Simulation summary

Q: What does HSE06 give for Au3Zn2Al (space group Cmmm)?
A: The average volume per atom is 15.9 Å³/atom.